{"formula": "GaAl2As2Bi", "sg": "Cm", "xc": "PET-OMat-S (machine-learned potential)", "remark": "without LO-TO splitting", "highest zone-center phonon [cm⁻¹]": 339}
{"formula": "BaZrN2", "sg": "P4/nmm, no. 129", "xc": "r²SCAN", "remark": "without LO-TO splitting", "highest zone-center phonon [cm⁻¹]": 713}
{"formula": "Zr2NiPb", "sg": "P2_1/m, no. 11", "case": "lattice parameters set to Zr2NiGe values", "xc": "r²SCAN", "lowest optical phonon at the zone centre (negative if imaginary) [cm⁻¹]": 64.65}
{"formula": "RbKNa2S2", "sg": "P4mm, no. 99", "xc": "AM05", "volume [Å³ per atom]": 27.1}